First-principles data

Within HSE06, RbSbF6 (rubidium hexafluoroantimonate) [Fm-3m] (at the lattice parameters of CsSbF6) (remark: doubtful: two programs disagree under PBEsol) is found to have a mean bond length between the Rb site and its 6 nearest neighbours of 2.994 angstrom.

Rb2NaInI4 [P2/m] was studied in r²SCAN, where its mean bond length between the Rb site and its 6 nearest neighbours equals 3.665 angstrom.

Within r²SCAN, CsRbSn2O3 [C2] is found to have a mean bond length between the Rb site and its 6 nearest neighbours of 3.103 angstrom.